Calculated properties

| Crystal | Symmetry | Method | Total magnetic moment per atom [μ_B/atom] |
|---|---|---|---|
| ScNbF₆ | Fm3̄m | r2SCAN meta-GGA | 0.00 |
| yttrium oxyborate (Y₃BO₆) | Cmc2₁ | PBE0 | 0.00 |
| Li2HgO2 | Amm2 | r2SCAN meta-GGA | 0.00 |
| iron tetrapolyvanadate (Fe₂V₄O₁₃) | P1̄ | DFT (PBEsol) | 0.00 |